Computed values

* Mn in place of one Cu atom 3.7 Å below the Cu(110) surface: rev-vdW-DF2 Δz of Mn from the topmost clean-surface atoms (positive outward) -3.72 Å, Δr(Mn) relative to the lattice site 0.02 Å, d_min(Mn–Cu) 2.56 Å, atoms-in-molecules (AIM) charge of manganese 0.54 e, change in the slab's magnetic moment 3.7 μB, max. host atom displacement 0.05 Å